Computed values

With DFT-r2SCAN, we obtain for LaAgZn₁₁ (space group C2/m) a ρλ figure of merit along the worst transport axis of 21.1 ×10⁻¹⁶ Ω m².
With DFT-r2SCAN, we obtain for MnNi5Sb (space group P4/mmm) a ρλ figure of merit along the worst transport axis of 14.3 ×10⁻¹⁶ Ω m² and a charge-current spin polarization Pj of 55 %.
Calculations on Sr₂IrSi (space group Amm2) with DFT-r2SCAN yield a ρλ figure of merit along the worst transport axis of 74.6 ×10⁻¹⁶ Ω m².
Calculations on GdNiP (space group P6₃/mmc) with DFT-r2SCAN yield a ρλ figure of merit along the worst transport axis of 40.7 ×10⁻¹⁶ Ω m² and a charge-current spin polarization Pj of 20 %.